At the optB88-vdW level, CoBr$_2$ [P$\bar{3}$m1] shows a c$_{33}$ of 29.6 GPa, a c$_{44}$ of 7.3 GPa and a c$_{66}$ of 17.1 GPa.